Relaxed structures from a DFT study of interstitial O near the interface of amorphous HfO2 on amorphous Al2O3

They can include metastable forms and reference structures, such as a clean host or a free molecule. Learned potentials proposed many of the starting structures, and made any amorphous part.

A periodic cell (Al52Hf40O159, charge +2), relaxed in r2SCAN:
251
Lattice="11 0 0 0 11 0 0 0 23.3476" pbc="T T T"
O 6.491 2.519 0.036
O 0.714 4.559 0.106
Hf 0.088 6.676 0.096
O 7.245 7.73 0.089
O 9.519 3.303 0.511
O 3.674 5.329 0.54
Hf 5.223 9.334 0.468
Hf 1.729 9.673 0.519
Hf 4.54 1.986 0.598
O 2.499 0.55 0.797
Hf 8.211 1.896 0.793
O 1.93 7.607 1.112
Hf 8.434 9.105 1.101
O 4.65 7.474 1.169
O 10.346 8.376 1.179
O 0.471 1.978 1.43
O 7.398 5.386 1.447
O 8.777 0.073 1.51
O 3.635 9.693 1.72
O 6.568 9.809 1.8
O 5.035 3.604 1.942
Hf 5.267 5.595 1.909
O 10.246 5.847 2.027
Hf 0.077 3.971 2.132
O 4.699 1.068 2.352
O 1.27 9.727 2.541
O 1.243 1.964 2.604
O 7.292 1.875 2.729
Hf 3.079 8.059 2.868
Hf 2.834 0.311 3.047
O 1.699 4.595 2.957
Hf 8.42 5.389 3.21
Hf 10.854 8.204 3.199
O 8.602 9.065 3.2
O 4.001 6.377 3.408
Hf 7.509 10.957 3.37
O 9.579 3.651 3.498
O 6.643 6.526 3.513
Hf 5.362 2.647 3.745
O 1.494 7.2 3.783
O 9.461 6.954 4.221
O 3.557 1.855 4.284
O 7.138 4.096 4.298
O 3.482 9.53 4.273
O 9.054 0.633 4.51
O 1.46 0.694 4.587
O 4.52 4.298 4.576
Hf 2.558 5.299 4.614
Hf 7.471 8.016 4.715
O 6.485 9.89 4.772
Hf 8.458 2.62 5.005
O 10.848 9.142 4.961
O 6.516 1.671 5.228
Hf 10.804 0.104 5.503
O 1.885 3.594 5.551
Hf 5.668 5.674 5.598
O 5.621 7.72 5.662
O 7.661 6.241 5.898
Hf 4.655 9.458 5.953
O 1.206 6.092 6.068
O 4.218 0.411 6.165
Hf 2.641 1.74 6.201
O 10.326 2.158 6.177
O 9.937 5.122 6.166
Hf 10.386 7.222 6.173
O 8.616 8.665 6.216
O 3.723 6.077 6.343
O 1.426 0.101 6.927
O 8.069 3.2 6.895
Hf 0.559 4.168 6.984
O 4.329 2.908 7.062
Hf 5.71 1.353 7.225
O 0.842 8.25 7.34
O 9.911 10.657 7.387
O 6.161 5.067 7.496
Hf 8.317 5.135 7.527
O 7.736 0.849 7.623
Hf 7.923 9.87 7.597
O 5.87 10.157 7.62
Hf 2.46 6.992 7.673
O 3.615 8.786 7.683
O 1.558 2.507 7.873
O 9.499 6.953 7.93
Hf 9.442 1.838 8.088
O 10.02 3.849 8.436
O 1.461 5.337 8.396
Hf 0.625 9.971 8.416
O 3.843 0.845 8.702
Hf 4.85 4.091 8.7
O 6.007 2.429 8.972
O 4.029 5.999 9.282
O 10.972 0.838 9.384
O 8.368 9.276 9.391
Hf 4.239 9.937 9.367
O 8.302 5.489 9.584
Hf 2.173 1.709 9.655
O 3.131 3.582 9.71
O 2.114 10.36 9.772
Hf 9.38 7.338 9.919
O 2.047 7.368 9.876
O 8.85 2.185 9.999
O 5.768 8.469 9.96
O 10.94 8.72 9.968
Hf 2.077 5.271 10.308
O 5.781 10.951 10.416
Hf 9.542 4.051 10.533
O 0.748 3.761 10.556
O 5.542 4.031 10.814
Hf 5.556 1.902 10.896
Hf 4.583 7.13 10.884
O 10.526 6.045 11.005
Hf 7.195 9.628 11.077
O 3.612 8.908 11.18
Hf 10.133 0.862 11.307
O 3.668 1.554 11.27
Hf 1.489 8.917 11.402
O 8.345 7.903 11.529
O 1.238 1.439 11.605
O 8.179 0.293 11.768
O 3.166 6.013 11.973
O 6.146 6.501 12.032
O 10.123 2.708 12.132
O 8.209 4.409 12.054
Al 6.487 4.748 12.072
O 10.929 10.12 12.102
Al 0.832 3.168 12.238
Al 2.698 1.203 12.742
O 6.408 2.082 12.711
Al 10.718 6.268 12.783
O 1.08 7.456 12.843
Al 7.467 7.336 13.006
O 6.767 9.095 13.004
O 0.63 4.775 13.086
O 2.084 10.427 13.189
Al 8.062 1.327 13.344
O 2.194 2.888 13.381
O 9.039 6.314 13.551
Al 2.717 6.607 13.635
O 4.196 0.621 13.655
O 9.771 0.721 13.675
O 6.542 4.596 13.853
Al 0.283 10.656 13.877
Al 8.33 4.521 13.974
O 3.519 8.193 14.001
Al 5.565 1.536 14.211
O 8.572 2.788 14.313
Al 3.527 10.002 14.27
O 6.968 0.47 14.537
O 4.332 5.877 14.487
Al 1.481 4.055 14.679
O 6.727 7.285 14.748
Al 6.793 9.71 14.675
O 0.81 1.16 14.909
Al 10.157 2.079 14.933
Al 4.875 7.535 15.041
Al 5.346 4.613 15.123
O 1.914 5.802 15.061
O 10.775 9.591 15.18
O 10.779 3.775 15.311
O 5.151 9.49 15.326
O 5.154 2.819 15.364
O 8.184 9.156 15.615
O 8.367 5.172 15.787
O 3.008 10.751 15.787
Al 8.175 7.274 15.901
Al 2.155 1.296 16.049
O 2.342 3.161 16.003
O 9.954 7.026 16.166
O 9.555 1.157 16.334
Al 10.178 5.131 16.409
Al 0.031 8.399 16.45
Al 9.279 10.361 16.367
O 4.356 7.379 16.719
Al 2.178 6.177 16.805
O 5.825 4.848 16.877
Al 4.365 10.242 16.989
Al 5.438 2.403 17.127
O 1.601 7.859 17.092
O 5.196 0.74 17.221
Al 7.615 4.559 17.311
O 0.661 5.41 17.327
O 7.187 2.773 17.357
O 7.377 7.194 17.519
Al 8.438 1.573 17.61
O 10.334 9.624 17.602
O 8.007 10.874 17.721
O 2.457 1.515 17.761
Al 2.483 3.368 17.787
Al 5.646 7.635 17.85
O 9.505 4.29 17.9
O 3.161 5.171 17.9
O 5.586 9.354 18.133
O 2.98 10.013 18.186
O 4.344 3.142 18.407
Al 4.883 4.959 18.444
Al 2.136 8.586 18.613
Al 6.995 10.092 18.905
O 1.108 3.497 18.959
Al 0.055 5.007 19.008
O 7.562 5.056 19.048
Al 2.711 0.446 19.232
O 9.063 2.034 19.168
O 5.392 6.546 19.192
Al 10.725 10.315 19.18
O 9.746 6.726 19.327
Al 8.006 6.881 19.281
O 0.882 0.566 19.532
Al 8.73 3.785 19.619
O 0.702 8.914 19.6
O 3.103 7.829 19.845
O 7.691 8.698 19.75
O 1.117 6.19 19.874
O 6.765 0.335 20.236
Al 0.991 2.242 20.182
O 2.74 1.904 20.32
O 5.33 4.362 20.259
Al 10.972 7.471 20.299
O 9.524 10.777 20.348
Al 3.957 3.155 20.372
O 10.163 4.265 20.54
O 3.898 10.557 20.482
Al 8.313 1.248 20.609
Al 2.675 6.238 20.693
O 7.774 3.002 20.946
Al 5.728 5.974 20.959
Al 4.048 8.79 21.018
O 2.938 4.466 21.085
O 7.379 6.742 21.104
Al 5.273 0.355 21.267
O 5.02 2.174 21.429
Al 7.412 8.497 21.544
O 4.326 6.849 21.649
O 5.73 9.159 21.697
Al 6.316 3.399 21.773
O 0.422 2.447 21.875
O 10.851 7.948 21.969
Al 9.847 10.681 22.07
O 8.793 1.089 22.343
Al 10.299 3.957 22.337
O 1.935 6.348 22.345
O 6.29 5.033 22.476
O 8.611 9.495 22.452
O 3.237 8.878 22.645
O 9.432 5.647 22.726
O 0.454 10.891 22.795
Al 2.464 4.513 22.855
O 5.119 0.221 23.047
Al 7.702 5.975 23.061
Al 1.364 1.577 23.168
O 2.777 2.792 23.248
Al 3.344 7.015 23.275

A periodic cell (Al52Hf40O159, charge +1, net moment 1 μB), relaxed in r2SCAN:
251
Lattice="11 0 0 0 11 0 0 0 23.3476" pbc="T T T"
O 6.49 2.517 0.031
O 0.709 4.575 0.104
Hf 0.089 6.7 0.079
O 7.259 7.731 0.093
O 9.518 3.31 0.513
O 3.665 5.331 0.539
Hf 5.228 9.332 0.467
Hf 1.73 9.681 0.537
Hf 4.54 1.983 0.599
O 2.497 0.557 0.81
Hf 8.21 1.901 0.792
O 1.933 7.606 1.108
Hf 8.443 9.116 1.098
O 4.66 7.47 1.158
O 10.374 8.416 1.159
O 0.489 2.019 1.444
O 8.793 0.081 1.505
O 7.401 5.385 1.464
O 3.643 9.688 1.718
O 6.579 9.822 1.787
O 5.031 3.6 1.936
Hf 5.258 5.592 1.916
O 10.256 5.91 2.034
Hf 0.056 4.043 2.133
O 4.719 1.059 2.344
O 1.24 1.989 2.591
O 1.285 9.718 2.552
O 7.303 1.876 2.722
Hf 3.069 8.058 2.871
O 1.692 4.585 2.962
Hf 2.875 0.29 3.084
Hf 10.845 8.182 3.192
O 8.603 9.054 3.19
Hf 8.387 5.396 3.254
O 3.987 6.378 3.398
Hf 7.513 10.96 3.375
O 9.577 3.672 3.501
O 6.617 6.53 3.513
Hf 5.36 2.642 3.747
O 1.491 7.197 3.783
O 9.464 6.954 4.228
O 3.57 1.854 4.275
O 7.133 4.081 4.297
O 3.494 9.53 4.273
O 9.065 0.619 4.502
O 1.45 0.711 4.551
O 4.526 4.308 4.564
Hf 2.559 5.291 4.618
Hf 7.471 8.017 4.721
O 6.483 9.883 4.758
Hf 8.47 2.604 5.003
O 10.856 9.125 4.956
O 6.527 1.65 5.21
Hf 10.836 0.092 5.5
O 1.894 3.593 5.556
Hf 5.669 5.671 5.606
O 5.634 7.718 5.683
O 7.672 6.214 5.855
Hf 4.659 9.455 5.976
O 1.228 6.09 6.075
O 4.212 0.395 6.175
Hf 2.641 1.729 6.195
O 10.33 2.143 6.166
O 9.962 5.128 6.172
Hf 10.415 7.221 6.179
O 8.616 8.662 6.212
O 3.732 6.076 6.349
O 1.433 0.069 6.92
O 8.084 3.2 6.878
O 4.344 2.898 7.047
Hf 0.581 4.173 7
Hf 5.708 1.34 7.22
O 0.863 8.236 7.356
O 9.913 10.649 7.386
O 6.183 5.056 7.486
Hf 8.334 5.135 7.514
O 7.745 0.85 7.6
Hf 7.933 9.871 7.596
O 5.885 10.153 7.612
Hf 2.488 6.994 7.705
O 3.626 8.791 7.695
O 1.565 2.506 7.866
O 9.495 6.964 7.921
Hf 9.449 1.835 8.083
O 10.029 3.842 8.431
O 1.45 5.36 8.418
Hf 0.619 9.971 8.417
O 3.838 0.848 8.708
Hf 4.875 4.073 8.692
O 6.02 2.403 8.967
O 4.079 5.946 9.269
O 10.967 0.836 9.382
O 8.364 9.282 9.393
Hf 4.223 9.954 9.392
Hf 2.172 1.706 9.649
O 8.31 5.482 9.565
O 3.15 3.561 9.7
O 2.104 10.365 9.774
O 2.223 7.356 9.921
Hf 9.395 7.35 9.915
O 8.848 2.186 9.989
O 5.734 8.474 9.959
O 10.963 8.691 9.953
Hf 2.128 5.249 10.308
O 5.786 10.954 10.405
Hf 9.538 4.058 10.527
O 0.76 3.773 10.561
O 5.556 4.006 10.808
Hf 5.556 1.899 10.901
Hf 4.49 7.169 10.863
O 10.507 6.045 11.014
Hf 7.181 9.618 11.07
O 3.617 8.99 11.243
Hf 10.13 0.856 11.306
O 3.667 1.546 11.276
Hf 1.491 8.917 11.399
O 8.322 7.889 11.512
O 1.234 1.441 11.603
O 8.175 0.285 11.764
O 8.193 4.421 12.042
O 3.176 5.963 12.005
O 6.094 6.518 12.017
O 10.115 2.707 12.123
Al 6.467 4.777 12.056
O 10.926 10.12 12.104
Al 0.824 3.17 12.238
Al 2.693 1.202 12.743
O 6.406 2.066 12.717
Al 10.711 6.267 12.784
O 1.082 7.447 12.837
Al 7.434 7.332 12.989
O 6.768 9.098 13.004
O 0.603 4.766 13.101
O 2.075 10.435 13.205
Al 8.057 1.321 13.34
O 2.184 2.887 13.382
O 9.023 6.319 13.551
Al 2.718 6.593 13.642
O 4.192 0.621 13.662
O 9.766 0.723 13.676
O 6.529 4.603 13.84
Al 0.279 10.657 13.872
Al 8.318 4.523 13.959
O 3.504 8.188 14.016
Al 5.565 1.527 14.218
O 8.566 2.791 14.305
Al 3.519 10 14.272
O 6.97 0.463 14.543
O 4.324 5.874 14.512
Al 1.47 4.05 14.681
O 6.714 7.287 14.745
Al 6.79 9.702 14.676
O 0.801 1.161 14.918
Al 10.15 2.078 14.933
Al 5.346 4.611 15.123
O 1.902 5.797 15.064
Al 4.864 7.533 15.05
O 10.767 9.59 15.177
O 10.775 3.765 15.325
O 5.147 9.486 15.329
O 5.161 2.817 15.368
O 8.179 9.151 15.62
O 8.36 5.171 15.784
O 3.008 10.754 15.791
Al 8.17 7.265 15.89
O 2.345 3.164 16.001
Al 2.151 1.297 16.052
O 9.95 7.023 16.165
O 9.544 1.156 16.332
Al 10.174 5.125 16.409
Al 0.027 8.397 16.444
Al 9.275 10.359 16.365
O 4.343 7.382 16.73
Al 2.176 6.174 16.804
O 5.823 4.851 16.879
Al 4.369 10.252 16.989
Al 5.438 2.394 17.131
O 1.597 7.858 17.089
O 5.22 0.733 17.224
Al 7.613 4.564 17.315
O 0.658 5.411 17.328
O 7.186 2.777 17.363
O 7.37 7.19 17.514
Al 8.432 1.571 17.611
O 10.336 9.626 17.598
O 8.014 10.871 17.73
O 2.443 1.519 17.762
Al 2.477 3.362 17.785
O 9.503 4.29 17.9
O 3.158 5.169 17.906
Al 5.64 7.633 17.851
O 5.581 9.349 18.139
O 2.98 10.018 18.186
O 4.344 3.141 18.412
Al 4.883 4.958 18.445
Al 2.138 8.589 18.606
Al 6.989 10.093 18.902
O 1.105 3.499 18.963
Al 0.048 5.003 19.003
O 7.55 5.057 19.052
Al 2.702 0.453 19.224
O 9.062 2.035 19.168
O 5.385 6.546 19.195
Al 10.723 10.317 19.177
O 9.738 6.727 19.317
Al 7.999 6.876 19.277
O 0.877 0.563 19.549
Al 8.722 3.789 19.614
O 0.701 8.915 19.591
O 7.688 8.698 19.747
O 3.097 7.833 19.845
O 1.11 6.188 19.873
O 6.762 0.335 20.239
Al 0.987 2.244 20.183
O 2.736 1.905 20.324
O 5.321 4.364 20.271
Al 10.966 7.473 20.282
O 9.522 10.777 20.348
Al 3.95 3.159 20.373
O 10.154 4.266 20.542
O 3.895 10.559 20.482
Al 8.31 1.249 20.608
Al 2.67 6.24 20.687
O 7.765 3.001 20.941
Al 5.729 5.977 20.959
Al 4.044 8.793 21.018
O 2.927 4.468 21.086
O 7.377 6.744 21.103
Al 5.268 0.361 21.263
O 5.014 2.176 21.43
Al 7.414 8.498 21.54
O 4.322 6.848 21.647
O 5.728 9.15 21.698
Al 6.31 3.404 21.77
O 0.424 2.455 21.88
O 10.834 7.957 21.948
Al 9.849 10.686 22.069
O 8.8 1.098 22.339
Al 10.296 3.966 22.337
O 1.931 6.36 22.338
O 8.606 9.505 22.447
O 6.294 5.036 22.481
O 3.234 8.882 22.646
O 9.431 5.655 22.733
O 0.454 10.902 22.804
Al 2.459 4.517 22.855
O 5.116 0.22 23.041
Al 7.703 5.975 23.078
Al 1.372 1.577 23.162
O 2.775 2.795 23.249
Al 3.345 7.019 23.272

A periodic cell (Al52Hf40O159, charge +1, net moment 1 μB), relaxed in r2SCAN:
251
Lattice="11 0 0 0 11 0 0 0 23.3476" pbc="T T T"
Al 3.319 7.173 0.007
O 0.751 4.536 0.165
Hf 1.206 9.489 0.203
Hf 0.04 6.571 0.305
Hf 4.699 2.297 0.426
O 2.414 0.17 0.494
O 9.674 3.09 0.503
O 3.749 5.468 0.532
O 7.087 7.249 0.647
Hf 8.154 1.861 0.815
Hf 4.48 9.993 0.961
Hf 8.03 8.948 1.085
O 1.73 7.712 1.171
O 10.051 8.272 1.188
O 4.404 7.84 1.315
O 8.464 10.975 1.438
O 7.484 4.967 1.594
O 1.006 1.957 1.679
Hf 5.356 5.831 1.841
O 6.254 9.797 1.806
O 5.06 3.761 1.947
O 4.429 1.133 2.001
O 10.175 5.639 2.029
Hf 0.039 3.759 2.14
O 0.929 10.029 2.446
O 3.353 9.93 2.632
Hf 2.408 0.801 2.749
O 7.072 1.785 2.651
O 1.634 4.399 3.022
O 10.634 10.48 2.999
Hf 2.863 7.981 3.104
Hf 10.517 8.382 3.229
O 8.338 8.998 3.18
O 3.868 6.267 3.3
Hf 8.412 5.254 3.351
Hf 7.29 10.872 3.364
O 9.517 3.456 3.52
O 6.568 6.421 3.508
Hf 5.319 2.656 3.663
O 1.117 7.238 3.668
O 3.519 1.865 4.136
O 9.377 6.965 4.196
O 7.061 3.949 4.359
O 8.846 0.479 4.534
O 1.345 0.871 4.458
O 4.51 4.253 4.599
Hf 2.605 5.082 4.557
O 6.25 9.699 4.694
Hf 7.404 7.909 4.758
Hf 8.373 2.457 5.031
O 3.189 8.452 5.012
O 6.413 1.537 5.169
O 10.76 9.029 5.157
Hf 10.751 0.048 5.307
O 1.866 3.482 5.545
Hf 5.758 5.497 5.662
O 7.763 5.998 5.74
O 5.681 7.5 5.867
O 1.439 6.055 6.028
Hf 4.628 9.27 6.026
O 4.147 0.232 6.088
Hf 2.602 1.594 6.073
O 10.269 1.999 6.107
O 10.118 5.081 6.123
Hf 10.604 7.157 6.115
O 8.453 8.608 6.254
O 3.893 5.575 6.737
O 1.406 10.972 6.779
O 4.286 2.788 6.915
O 8.14 3.164 6.873
Hf 0.669 4.123 7.028
Hf 5.622 1.239 7.204
O 0.948 8.162 7.369
O 9.9 10.618 7.373
Hf 8.462 5.088 7.485
O 7.701 0.841 7.574
O 6.342 5.003 7.571
Hf 7.939 9.851 7.633
Hf 2.603 6.926 7.651
O 5.874 10.102 7.687
O 1.597 2.402 7.827
O 9.593 6.933 7.853
O 3.713 8.664 7.866
Hf 9.455 1.764 8.029
Hf 0.671 9.952 8.304
O 10.087 3.782 8.395
Hf 4.703 4.145 8.408
O 1.457 5.368 8.427
O 3.887 0.79 8.681
O 5.901 2.497 8.849
O 3.949 6.049 9.328
O 0.011 0.788 9.36
O 8.472 9.255 9.415
Hf 4.321 9.914 9.421
O 8.412 5.47 9.549
Hf 2.206 1.66 9.626
O 3.167 3.572 9.675
O 2.141 10.342 9.75
Hf 9.435 7.294 9.873
O 1.951 7.401 9.895
O 0.055 8.611 9.948
O 8.886 2.159 9.97
O 5.859 8.451 10.026
Hf 2.086 5.232 10.333
O 5.874 10.983 10.427
O 0.793 3.696 10.528
Hf 9.582 4.012 10.513
Hf 5.551 1.998 10.786
O 5.559 4.079 10.834
Hf 4.703 7.069 10.917
O 10.607 6.001 10.976
Hf 7.281 9.636 11.083
O 3.695 1.535 11.231
O 3.65 8.818 11.156
Hf 10.19 0.848 11.277
Hf 1.533 8.956 11.416
O 8.437 7.878 11.517
O 1.279 1.416 11.604
O 8.266 0.287 11.775
O 3.184 6.041 11.947
O 10.17 2.692 12.126
O 8.281 4.41 12.054
Al 6.55 4.701 12.097
O 6.245 6.471 12.072
O 10.961 10.115 12.102
Al 0.881 3.144 12.23
O 6.464 2.11 12.633
Al 2.753 1.21 12.724
Al 10.772 6.265 12.75
O 1.112 7.471 12.836
O 0.713 4.78 13.046
Al 7.558 7.335 13.001
O 6.861 9.091 13.001
O 2.139 10.428 13.186
Al 8.124 1.352 13.312
O 2.265 2.904 13.354
O 4.255 0.636 13.618
O 9.117 6.311 13.555
Al 2.744 6.631 13.611
O 9.818 0.727 13.695
O 6.61 4.571 13.884
Al 0.326 10.676 13.875
Al 8.4 4.539 13.999
O 3.566 8.205 13.968
Al 5.623 1.575 14.136
O 8.636 2.803 14.305
Al 3.6 10.021 14.259
O 4.387 5.863 14.429
O 7.007 0.5 14.494
Al 1.545 4.101 14.662
O 6.781 7.292 14.741
Al 6.84 9.738 14.66
O 0.883 1.203 14.861
Al 10.228 2.117 14.909
Al 4.917 7.527 14.995
Al 5.383 4.606 15.124
O 1.965 5.852 15.058
O 10.834 9.638 15.215
O 10.84 3.831 15.302
O 5.188 9.499 15.287
O 5.215 2.789 15.382
O 8.229 9.196 15.615
O 8.441 5.199 15.802
O 3.087 10.829 15.764
Al 8.209 7.322 15.908
Al 2.197 1.357 16.03
O 2.405 3.209 15.98
O 9.979 7.086 16.216
O 9.684 1.223 16.338
Al 10.258 5.192 16.432
Al 9.332 10.425 16.358
Al 0.06 8.457 16.507
O 4.299 7.324 16.651
Al 2.303 6.272 16.801
O 5.849 4.896 16.867
Al 4.338 10.315 17.003
O 1.63 7.928 17.148
Al 5.519 2.388 17.157
Al 7.633 4.668 17.323
O 0.746 5.508 17.341
O 5.331 0.71 17.38
O 7.258 2.856 17.352
O 7.348 7.181 17.481
Al 8.534 1.67 17.565
O 10.352 9.697 17.639
O 8.02 10.995 17.597
O 2.496 1.56 17.738
Al 2.546 3.4 17.774
Al 5.598 7.619 17.797
O 9.613 4.394 17.945
O 3.202 5.179 17.898
O 5.501 9.331 18.017
O 2.945 10.084 18.189
O 4.421 3.167 18.408
Al 4.912 4.98 18.45
Al 2.109 8.67 18.682
Al 6.832 10.298 18.663
O 1.181 3.549 18.951
Al 0.175 5.046 19.019
O 9.141 2.071 19.141
O 7.621 5.143 19.059
Al 2.689 0.521 19.242
O 5.318 6.588 19.166
Al 10.689 10.387 19.242
Al 7.998 7.006 19.261
O 9.712 6.935 19.523
O 7.628 8.903 19.481
O 0.858 0.645 19.552
Al 8.825 3.863 19.588
O 0.687 9.007 19.691
O 3.064 7.92 19.925
O 1.107 6.269 19.971
O 6.701 0.458 20.086
Al 1.004 2.314 20.201
O 2.757 2.001 20.289
O 5.354 4.45 20.273
Al 3.976 3.227 20.394
O 9.452 10.798 20.407
Al 8.264 1.301 20.532
Al 0.002 7.576 20.467
O 3.792 10.658 20.517
O 10.271 4.258 20.551
Al 2.683 6.323 20.784
O 7.843 3.069 20.866
Al 5.727 6.112 20.976
O 7.259 7.011 20.989
O 2.977 4.548 21.132
Al 3.997 8.9 21.104
Al 7.251 8.752 21.189
Al 5.287 0.326 21.252
O 5.068 2.266 21.435
O 5.665 9.394 21.539
Al 6.387 3.515 21.642
O 4.322 6.98 21.711
O 0.488 2.437 21.913
O 0.11 8.147 22.186
Al 9.515 10.652 22.155
O 8.456 1.037 22.314
Al 10.386 3.899 22.348
O 6.399 5.123 22.411
O 1.931 6.375 22.447
O 8.388 9.305 22.437
O 9.453 5.592 22.737
O 3.106 8.981 22.726
Al 2.503 4.582 22.909
O 0.045 10.987 22.925
O 5.17 0.402 23.033
O 2.829 2.82 23.243
Al 1.349 1.573 23.284
O 6.623 2.755 23.307
Al 7.777 5.742 23.343
